First-principles data

Formula  Symmetry  System  Method  Remark  Result
HfC  Fm-3m, cubic  Os diffusion by exchange with a vacancy, at a Hf lattice site with a paired Hf vacancy, rich limits bounded by the pure elements or by spontaneously forming vacancies, no competing compounds included  optB86b-vdW on r2SCAN geometries  the same calculation in r2SCAN missed its lab check; a lower path may be missing; diffusion in real samples may be far faster  activation energy for diffusion including vacancy formation in the hafnium-rich limit 12.18 eV; activation energy for diffusion including vacancy formation in the carbon-rich limit 10.76 eV
porous methylated silica glass (SiCOH) containing two CH3 groups per three Si (modeled by Si27C18O45H54)  -  reaction Si-O + H2S → Si-SH + H-O of one molecule with one Si-O bond, for one representative 1.61 Å Si–O bond, attacked Si coordinated by 4 O, leaving O by 2 Si, Si–O–Si angle 149°  rev-vdW-DF2 on r2SCAN+rVV10 geometries  the same calculation in r2SCAN+rVV10 missed its lab check on reaction energies; the glass is a bond-switching model  product-state energy with the free molecule plus empty glass as the zero of energy (negative = more stable) 0.98 eV